According to DFT-r2SCAN, the (100) face of CoFeCaP2 (space group I-4m2) (7.6 Å thick layer) (remark: doubtful: it includes the strain energy of another functional's geometry) has a surface energy of 1.70 J/m².

According to DFT-PBEsol, the (11-20) face of cadmium metagermanate (space group R-3c) (5.3 Å thick layer) has a surface energy of 0.70 J/m².